DFT results

At the WC level, TiNiSi4 [F222] shows a density of states N(E) averaged over approximately EF ± 0.2 eV of 0.594 states/eV per atom.
According to OFR2, tetragonal W7Nb [No. 123] (at 4 GPa) has a density of states N(E) averaged over approximately EF ± 0.2 eV of 0.366 states/eV per atom.
According to DFT-r2SCAN, 2H-TaSe2 (-1.2% uniaxial strain along [1-100]) has a density of states N(E) averaged over approximately EF ± 0.2 eV of 0.774 states/eV per atom.
At the r²SCAN+rVV10 level, hexagonal TiSe2 [No. 186] shows a density of states N(E) averaged over approximately EF ± 0.2 eV of 0.265 states/eV per atom and a relative energy (octahedral 1T polymorph taken as zero) of 5.84 meV/atom.
According to DFT-PBEsol, rhombohedral Cu4AgPt2 [No. 160] has a density of states N(E) averaged over approximately EF ± 0.2 eV of 0.339 states/eV per atom.
At the DFT-PBEsol level, trigonal Al2NbV3N2 [No. 156] (+1.5% biaxial strain in the (11-20) plane) shows a density of states N(E) averaged over approximately EF ± 0.2 eV of 0.627 states/eV per atom, an elastic strain energy of 6.693 meV/atom and an average in-plane normal stress (+ tensile, − compressive) of 5.822 GPa.
At the rev-vdW-DF2 level, monoclinic VHf2S2Se4 [No. 8] shows a density of states N(E) averaged over approximately EF ± 0.2 eV of 0.491 states/eV per atom, a spin polarization near EF of 79.85 % and a largest on-site spin moment of 1.163 μB.
According to DFT (LDA), tetragonal CoIrOs4Si2 [No. 115] has a density of states N(E) averaged over approximately EF ± 0.2 eV of 0.616 states/eV per atom, a Hill-averaged shear modulus GH of 116.8 GPa, a VRH Young's modulus of 315.4 GPa, a single-crystal elastic constant C11 of 439.5 GPa, a single-crystal elastic constant C12 of 335.3 GPa and a single-crystal elastic constant C13 of 275.5 GPa.
According to DFT (LDA), Sn3S4Te2 [P3m1] (on the lattice of Zr3S4Te2) has a density of states N(E) averaged over approximately EF ± 0.2 eV of 0.277 states/eV per atom.
At the rev-vdW-DF2 level, YAuPb [P63/mmc] (remark: doubtful: it relaxed to a cell whose proportions differ from the given one's by over 8%) shows a density of states N(E) averaged over approximately EF ± 0.2 eV of 0.740 states/eV per atom.
According to DFT-PBEsol, monoclinic ZnPbSSe [No. 10] has a density of states N(E) averaged over approximately EF ± 0.2 eV of 0.205 states/eV per atom.
According to DFT (LDA), Cr3Si-type PtNb3 has a density of states N(E) averaged over approximately EF ± 0.2 eV of 1.319 states/eV per atom.